First-principles data

[r2SCAN-D4//rev-vdW-DF2] solid Mg(C8H20N2)(hfac)2 (C8H20N2 has SMILES CCN(CC)CCN(C)C), molecular crystal, P21/c, Z = 4 (primitive cell), ordered model of the disordered structure (remark: the same calculation in rev-vdW-DF2 missed its lab check on differences between like compounds): enthalpy change on sublimation at 298 K = 108.4 kJ/mol
[PBE0-D4//rev-vdW-DF2] solid Mg(C2H12B2N)2(thf) (C2H12B2N has SMILES [BH3-][N+]([BH3-])(C)C), Cc molecular solid, Z(prim) = 2 (remark: the same calculation in rev-vdW-DF2 missed its lab check on differences between like compounds): enthalpy change on sublimation at 298 K = 99.1 kJ/mol